Computed values

| crystal | case | method | remark | quadrupole coupling C_Q of ¹¹⁵In [MHz] |
|---|---|---|---|---|
| InGaZnO4 in the amorphous state | In atom (bonded to 6 O; 3.94 Å from the defect) at interstitial H (charge -1; as H on metal; nearest metals Ga at 1.6 Å, Zn at 1.8 Å, Zn at 2.9 Å, Ga at 3.1 Å and Zn at 3.5 Å) | LAK on r2SCAN geometries | such values missed their lab check, which had only other elements; a learned potential made the glass; usually not the lowest form at this charge; includes a lasting rearrangement of the glass | -207 |